Calculated properties

bare Ni(111), ordered monolayer of the alkyne C12H5F17 (R-C≡CH → RCC* + ½ H2, R = 1H,1H,2H,2H-perfluorodecyl) / BEEF-vdW on rev-vdW-DF2 geometries (remark: not checked against measurements; a small difference, which magnifies errors) / reaction energy per added molecule (on going from 2.40 to 2.75 per nm², negative if favourable): -3.1 eV / reaction energy per added molecule (on going from 2.75 to 3.21 per nm², negative if favourable): -1.2 eV